According to DFT-HSE06, a copper substitutional on titanium (CuTi) in cubic TiAl₃ (sublattice concentration 1/8) has a density of states within about 0.4 eV of the Fermi energy of 0.378 states/eV per atom. According to DFT-PBEsol, Ta₅CN₄ [P-6m2] has a B0 of 349 GPa. At the r2SCAN+SOC level, a lead substitutional on molybdenum (PbMo) in Zr₂MoRh [P4/mmm] (sublattice concentration 1/8) (remark: doubtful: it includes the strain energy of another functional's geometry) shows a substitution energy of -0.1 eV. At the DFT-HSE06 level, a (100)-oriented V₃C surface [Pnma] (8.2 Å slab) (remark: doubtful: it includes the strain energy of another functional's geometry) shows an E_surf of 3.5 J/m2.